Within r2SCAN+D3(BJ), CdSn$_2$S$_3$ (space group I4/mmm, no. 139) (I4/mmm order) is found to have a density of states within about 0.4 eV of the Fermi level of 0.061 states/eV per atom.